Task: estimate the hybrid DFT (HSE06) result for Nb$_{2}$MoRu (Fm$\bar{3}$m, #225).
Answer: density of states within about 0.2 eV of the Fermi level 0.313 states/eV per atom and mean Fermi velocity 4.790 10⁵ m/s

Q: What does TASK give for MgAgAl$_{4}$ (C2/m, #12)?
A: The density of states within about 0.2 eV of the Fermi level is 0.322 states/eV per atom.

Q: What does DFT (r2SCAN) give for MoSe3 (Imma)?
A: The density of states within about 0.2 eV of the Fermi level is 0.682 states/eV per atom.

Task: estimate the hybrid DFT (HSE06) result for cubic perovskite BaMoO$_{3}$.
Answer: density of states within about 0.2 eV of the Fermi level 0.318 states/eV per atom

Q: What does mBEEF give for ordered Sn$_{0.4}$Ge$_{0.2}$Si$_{0.4}$ (R$\bar{3}$m, #166) (+1.6% isotropic strain within the (0001) plane)?
A: The density of states within about 0.2 eV of the Fermi level is 0.063 states/eV per atom.

Task: estimate the hybrid DFT (HSE06) result for SrAg$_{2}$GaSi (I4mm, #107).
Answer: density of states within about 0.2 eV of the Fermi level 0.318 states/eV per atom

Q: What does hybrid DFT (HSE06) give for Sc$_{2}$SnTe (R3m, #160)?
A: The density of states within about 0.2 eV of the Fermi level is 0.174 states/eV per atom and the mean Fermi velocity is 4.182 10⁵ m/s.

Q: What does DFT (r2SCAN) give for SrCaAuCu (Amm2, #38)?
A: The density of states within about 0.2 eV of the Fermi level is 0.540 states/eV per atom, the mean Fermi velocity is 4.970 10⁵ m/s, the Drude plasma energy (mean over directions) is 4.263 eV and the resistivity times mean free path, ρλ (mean over directions) is 16.46 10⁻¹⁶ Ω m².

Task: estimate the DFT (r2SCAN) result for Ti3CuB4 (Pmmm).
Answer: density of states within about 0.2 eV of the Fermi level 0.342 states/eV per atom

Task: estimate the mBEEF result for ordered Sn$_{0.5}$Ge$_{0.25}$Si$_{0.25}$ (P3m1, #156) (-0.75% isotropic strain within the (11$\bar{2}$0) plane).
Answer: density of states within about 0.2 eV of the Fermi level 0.184 states/eV per atom, mean Fermi velocity 4.144 10⁵ m/s, energy relative to the unstrained cell 0.921 meV/atom and mean in-plane stress, positive in tension -0.727 GPa

Q: What does DFT (r2SCAN) give for Ta4W (R-3m) (-4.5% uniaxial strain along [11-20])?
A: The density of states within about 0.2 eV of the Fermi level is 0.993 states/eV per atom, the energy relative to the unstrained cell is 20.53 meV/atom and the uniaxial stress, positive in tension is -8.026 GPa.

Q: What does DFT (PBEsol) give for CaRu3B2 (P6/mmm) (on the lattice of CaCo3B2)?
A: The density of states within about 0.2 eV of the Fermi level is 0.735 states/eV per atom, the Drude plasma energy (mean over directions) is 6.060 eV, the Drude plasma energy (in the basal plane) is 4.883 eV, the Drude plasma energy (along c) is 7.904 eV, the resistivity times mean free path, ρλ (mean over directions) is 6.332 10⁻¹⁶ Ω m² and the resistivity times mean free path, ρλ (in the basal plane) is 8.734 10⁻¹⁶ Ω m².

Task: estimate the r2SCAN+SOC result for HfCuSn (P4/nmm, #129).
Answer: density of states within about 0.2 eV of the Fermi level 0.371 states/eV per atom

Q: What does MS-PBEl give for Sc$_{2}$S (P$\bar{3}$m1, #164)?
A: The density of states within about 0.2 eV of the Fermi level is 1.050 states/eV per atom and the mean Fermi velocity is 2.347 10⁵ m/s.

Task: estimate the rev-vdW-DF2 result for D022 NbPd$_{3}$.
Answer: density of states within about 0.2 eV of the Fermi level 0.494 states/eV per atom and mean Fermi velocity 4.466 10⁵ m/s

Task: estimate the mBEEF result for RhPtAl$_{2}$ (Cmmm, #65).
Answer: density of states within about 0.2 eV of the Fermi level 0.305 states/eV per atom, mean Fermi velocity 7.454 10⁵ m/s and energy relative to the I4/mmm structure 14.00 meV/atom